{"formula": "Zn2SiO4", "sg": "I-42d", "case": "Ru at the Zn position (RuZn), 1/16 substitution", "xc": "r2SCAN", "remark": "doubtful: two programs disagree under PBEsol", "largest atomic spin magnetic moment [μ_B]": 1.369}
{"formula": "Cu4AgLa2Ge3", "sg": "P-4m2", "case": "Ga at the Ge position (GaGe) (4-fold site), 1/12 substitution", "xc": "HSE06", "density of electronic states g(E) within roughly 0.4 eV on either side of the Fermi level [states/eV per atom]": 0.325}
{"formula": "Cd3S2Te (10-10) surface", "sg": "P6_3mc", "case": "3.7 Å slab", "xc": "HISS", "EA [eV]": 3.27}
{"formula": "β′-Mg9Si5", "case": "Ag at the Mg position (AgMg) (4-fold site), 1/18 substitution", "xc": "HSE06", "density of electronic states g(E) within roughly 0.4 eV on either side of the Fermi level [states/eV per atom]": 0.182}
{"formula": "TaTi4C4", "sg": "I4/m", "case": "neutral Ta-site vacancy (VTa), simulation box of 36 atoms", "xc": "PBEsol", "density of electronic states g(E) within roughly 0.4 eV on either side of the Fermi level [states/eV per atom]": 0.371}
{"formula": "GaZn2Ag (11-20) surface", "sg": "R3m", "case": "4.4 Å slab", "xc": "PET-MAD-S 1.6 (machine-learned potential)", "E_surf [J m⁻²]": 0.79}
{"formula": "kaliochalcite (KH3Cu2S2O10)", "case": "neutral Cu-site vacancy (VCu), simulation box of 36 atoms", "xc": "r2SCAN", "average nearest-neighbor outward relaxation at the defect site [Å]": 0.062, "maximum atomic displacement in the host lattice [Å]": 0.389}
{"formula": "PtLa6Se5", "sg": "C2/m", "xc": "vdW-DF3-opt1", "remark": "doubtful: it includes the strain energy of another functional's geometry", "heat of formation [eV/atom]": -1.88}
{"formula": "Au2TiHf", "sg": "C2/m", "xc": "r2SCAN", "heat of formation [eV/atom]": -0.51}
{"formula": "InGa5As4Sb2", "sg": "Pmm2", "case": "Si substituting for Ga (site 3 of 5), 1 in 10", "xc": "r2SCAN+SOC", "remark": "doubtful: it includes the strain energy of another functional's geometry", "energy of substitution [eV]": 1.52}
{"formula": "Sc4Ru2NiGa", "sg": "R-3m", "case": "Ti substituting for Sc (next to 3 Ga, 1 Ni, 4 Ru and 6 Sc), 1 in 16", "xc": "PET-OMat-S (machine-learned potential)", "energy of substitution [eV]": 0.11}
{"formula": "CuRa2PoO6", "sg": "Fm-3m", "case": "neutral O-site vacancy (VO), 40-atom host supercell, chemical potentials taken from the elemental phases", "xc": "PBEsol", "remark": "doubtful", "defect formation enthalpy ΔHf [eV]": 0.53}
{"formula": "Tm", "case": "(001) film, about 8 Å thick, with La for the outermost Tm", "xc": "HSE03", "computed E_gap [eV]": 0.00}
{"formula": "TaNbCo3Cu", "sg": "R3m", "case": "W substituting for Ta, 1 in 4", "xc": "vdW-DF3-opt1", "remark": "doubtful: it includes the strain energy of another functional's geometry", "energy of substitution [eV]": 0.70}
{"formula": "Pb2CdSeTe2", "sg": "P3m1", "case": "(11-20) surface, 6.6 Å film", "xc": "BLYP", "EA [eV]": 3.91}
{"formula": "V2Bi4O11", "sg": "P-1", "case": "neutral O self-interstitial (O_i), simulation box of 34 atoms", "xc": "r2SCAN", "computed largest spacing between adjacent energy levels near the Fermi level [eV]": 2.281, "computed E_gap (HOMO-LUMO) [eV]": 2.281}